According to r2SCAN+U, cubic Ba2CoUO6 [Fm-3m, no. 225] has a maximum sphere-projected spin moment of 2.61 μ_B.